DFT results

BN (F-43m), O on N's site next to S on N's site, charge +1, spin 1/2, about Cs symmetry, nucleus: N with 4 B at 1.53 to 1.58 Å, 4.0 Å from the atom with the most spin
functional: PBEsol on HSE06 geometries
remark: this charge is never the stable one; the sign means little, as η is near 1
¹⁴N nuclear quadrupole coupling constant: -0.38 MHz